Simulation summary

Q: What does DFT-r2SCAN give for O on N's site next to Sc on Al's site in wurtzite AlN (P63mc) (in its lowest form at each charge) (remark: not checked against measurements)?
A: The relaxation volume (charge 0) is 7.6 Å³, the slope of the formation energy with tensile biaxial strain in the (001) plane (charge 0) is -171 meV/%, the slope of the formation energy with tensile strain under uniaxial stress along [100] (charge 0, minimum over orientations) is -68 meV/% and the slope of the formation energy with tensile strain under uniaxial stress along [100] (charge 0, maximum over orientations) is -54 meV/%.